Calculated properties

(001)Si/SiO$_{2}$ structure (model no. 3), Si atom (bonded to 1 F at 1.59 Å, 1 O at 1.62 Å and 2 Si at 2.33 to 2.36 Å; bonded to the added F; 0.8 Å into the Si from the interface) at a Si dangling bond (backed by two Si and one O) with added F (charge 0; 0.2 Å into the Si from the interface) in a stack / HSE06 ΔSCF (remark: atoms' shifts narrowly missed their lab check; one small model of the interface; the frozen core made Si's shifts 12% too large in test molecules) / core-level Si 2p binding-energy shift (relative to the same atom without the defect) 1.04 eV
quartz (SiO$_{2}$) in P3$_{2}$21, hydrogen interstitial defect paired with an oxygen vacancy (H$_{\mathrm{i}}$–V$_{\mathrm{O}}$), charge +1, atom: Si with 1 H at 1.47 Å and 3 O at 1.62 Å, 1.5 Å from the defect / r²SCAN ΔSCF (remark: such values missed their lab check; the frozen core may make Si's shifts 10 to 20% too large) / core-level Si 2p binding-energy shift (relative to the perfect crystal) -0.03 eV / initial-state part of the Si 2p shift (relative to the perfect crystal) 0.05 eV / final-state (screening) part of the Si 2p shift (relative to the perfect crystal) -0.08 eV
Si$_{3}$N$_{4}$/GaN structure with polar interfaces, Si atom (bonded to 3 N at 1.74 to 1.79 Å and 1 Si at 2.29 Å; 1.5 Å from the defect's centre; 3.4 Å into the amorphous Si3N4 from the interface at the Ga face (0001) of GaN) at an N vacancy (charge +1; 3.7 Å into the amorphous Si3N4 from the interface at the Ga face (0001) of GaN) in a stack / r²SCAN ΔSCF on HSE06 geometries (remark: atoms' shifts narrowly missed their lab check; one small model of the interface; includes a wider rearrangement of the stack; the frozen core made Si's shifts 12% too large in test molecules) / core-level Si 2p binding-energy shift (relative to the mean line inside the amorphous Si3N4 without the defect) -0.63 eV
4H-SiC, oxygen interstitial defect paired with an oxygen interstitial defect (O$_{\mathrm{i}}$–O$_{\mathrm{i}}$), 4H polytype, charge -2, atom: Si with 2 O at 1.63 to 1.77 Å and 3 C at 1.88 to 2.00 Å, 1.6 Å from the defect / PBEsol ΔSCF on r²SCAN geometries (remark: such values missed their lab check; the frozen core may make Si's shifts 10 to 20% too large) / core-level Si 2p binding-energy shift (relative to the same site in the perfect crystal) -0.66 eV / core-level Si 2p binding-energy shift (relative to the mean over Si's sites in the perfect crystal) -0.64 eV